DFT results

tricobalt tetraselenide [C2/m] by DFT (r2SCAN) → magnetic moment 0.00 μB per atom
Na2BaCoV2O8 [P-3] by r2SCAN+U → magnetic moment 0.21 μB per atom
PaVSiO6 [P312] by DFT (r2SCAN) → magnetic moment 0.00 μB per atom
Rb3Ba2US6 [C2/m] by r2SCAN+rVV10 → magnetic moment 0.08 μB per atom
Ba8In2Ge [C2/m] by DFT (r2SCAN) → magnetic moment 0.18 μB per atom
La3InGa3 [C2/m] by DFT (r2SCAN) → magnetic moment 0.18 μB per atom
Cr2FeCo9 [P4/mmm] by DFT (r2SCAN) → magnetic moment 0.86 μB per atom
LiPbRu2O8 [C2/m] by DFT (r2SCAN) → magnetic moment 0.25 μB per atom
Ce5PuN6 [C2/m] by DFT (r2SCAN) → magnetic moment 0.00 μB per atom
AgCuO2 [P2/m] by r2SCAN+U → magnetic moment 0.00 μB per atom
Sc2AlVO6 [R3] by r2SCAN+U → magnetic moment 0.00 μB per atom
Ti3Mn2Ru [P4/mmm] by DFT (r2SCAN) → magnetic moment 0.28 μB per atom
Mo3Mn3B4 [Amm2] by DFT (r2SCAN) → magnetic moment 0.00 μB per atom
Ra2MgNpO6 [Fm-3m] by DFT (r2SCAN) → magnetic moment 0.00 μB per atom
Sr4InO5 [I4] by DFT (r2SCAN) → magnetic moment 0.00 μB per atom
NiRh2Pt6 [C2/m] by DFT (r2SCAN) → magnetic moment 0.51 μB per atom